DFT results

[GFN1-xTB (tight binding)] HfZr3S8 (I-42m), at 1 GPa (remark: doubtful): mean electron effective mass = 1.85 m_e
[MACE-MPA-0 (machine-learned potential)] CaCo2O4 (#63), -0.75% biaxial strain in the (001) plane: energy relative to the unstrained cell = 0.618 meV/atom, mean in-plane stress, positive in tension = -1.245 GPa
[WC] Co2Rh (#140): density of states within about 0.2 eV of the Fermi level = 1.228 states/eV per atom, spin polarisation near the Fermi level = -35.42 %, largest spin moment on one atom = 1.776 μB
[r²SCAN] TaNbV2O10 (#6), -1.2% biaxial strain in the (100) plane: energy relative to the unstrained cell = 4.213 meV/atom, mean in-plane stress, positive in tension = -4.296 GPa
[GFN1-xTB (tight binding)] beta-Si3N4 (P63/m): energy relative to the P31c structure = -37.51 meV/atom
[GGA-PBE] MgZnO2 (#156), P3m1 order with 50% unlike pairs: energy relative to the P3m1 order with 25% unlike pairs = -4.034 meV/atom
[GGA-PBE] Ta2S5 (#25): formation energy = -0.6 eV/atom
[r²SCAN+D3(BJ)] Bi3SbTe6 (#160), -1.5% biaxial strain in the (0001) plane: strain normal to the (0001) plane = 1.719 %
[MACE-MPA-0+D3(BJ) (machine-learned potential)] Cu2GaAlTe4 (#82), -1.2% uniaxial strain along [100]: volume = 27 Å³/atom
[MACE-MPA-0 (machine-learned potential)] Na2Zn3Te4 (P-43m), -0.5% biaxial strain in the (111) plane: volume = 31 Å³/atom
[PET-OMAD-S (machine-learned potential)] HfVN2 (#187) (remark: without LO-TO splitting): highest zone-center phonon frequency = 676 cm-1
[PBE+D3(BJ)] AlB5N5P (Cm), +0.75% shear strain between [100] and [010]: energy relative to the unstrained cell = 0.319 meV/atom, shear stress = 1.197 GPa